Simulation summary

- hexagonal NO₂YZr in No. 185: diffusion Monte Carlo on cohesion (with LDA's fixed nodes, against r2SCAN) diffusion Monte Carlo correction to the cohesive energy 0.16 eV/atom
- monoclinic Cl₂H₆N₂Sr in No. 12: diffusion Monte Carlo on cohesion (with LDA's fixed nodes, against r2SCAN+rVV10) diffusion Monte Carlo correction to the cohesive energy -0.05 eV/atom
- rhombohedral CsI₂Rb in No. 166: diffusion Monte Carlo on cohesion (with LDA's fixed nodes, against r2SCAN) diffusion Monte Carlo correction to the cohesive energy 0.14 eV/atom
- BeSiP2 in I-42d: diffusion Monte Carlo on cohesion (with LDA's fixed nodes, against r2SCAN+rVV10) diffusion Monte Carlo correction to the cohesive energy -0.26 eV/atom
- rock-salt SrS in Fm-3m: diffusion Monte Carlo on cohesion (with LDA's fixed nodes, against r2SCAN+rVV10) diffusion Monte Carlo correction to the cohesive energy -0.24 eV/atom
- orthorhombic Sc₂Se₃ in No. 70: diffusion Monte Carlo on cohesion (with LDA's fixed nodes, against r2SCAN+rVV10) diffusion Monte Carlo correction to the cohesive energy -0.32 eV/atom
- Na3LaBr6 in R3: diffusion Monte Carlo on cohesion (with LDA's fixed nodes, against r2SCAN+rVV10) diffusion Monte Carlo correction to the cohesive energy 0.03 eV/atom
- rhombohedral (CH₆N₃)(BF₄) in No. 160: diffusion Monte Carlo on cohesion (with LDA's fixed nodes, against r2SCAN+rVV10) diffusion Monte Carlo correction to the cohesive energy 0.01 eV/atom